Simulation summary

non-crystalline In–Ga–Zn oxide with [In]:[Ga]:[Zn] = 10:1:1, metal with a share of the trapped electrons at an O vacancy (charge 0)
functional: LAK ΔSCF on r2SCAN geometries
remark: not checked against measurements; a learned potential made the glass; most sites may ionize in a larger cell; some sites include a lasting rearrangement of the glass
In 3d BE shift vs. the defect-free film's In mean (average of 27 In sites): -0.35 eV
min. ΔBE(In 3d) (27 In sites, vs. mean In BE of the defect-free film): -0.88 eV
highest indium 3d binding-energy shift among the 27 sites occupied by indium, with that element's mean in the defect-free film taken as zero: 0.17 eV
In 3d binding energy shift scatter (1σ, 27 sites where the selected atom is In): 0.26 eV
avg. ΔBE(In 3d) (3 sites bonded to 3 O, vs. mean In BE of the defect-free film): -0.09 eV
avg. ΔBE(In 3d) (15 sites bonded to 4 O, vs. mean In BE of the defect-free film): -0.41 eV

amorphous Ga-Zn-O with Ga:Zn = 1:1, metal with a share of the trapped electrons at an O vacancy (charge 0)
functional: LAK on r2SCAN geometries
remark: such values missed their lab check; a learned potential made the glass
largest magnitude of the ⁷¹Ga quadrupole coupling constant C_Q over 10 sites where the metal is Ga: 39.0 MHz
standard deviation (1σ) of the magnitude of the ⁷¹Ga quadrupolar coupling constant C_Q over 10 sites where that atom is Ga: 7.6 MHz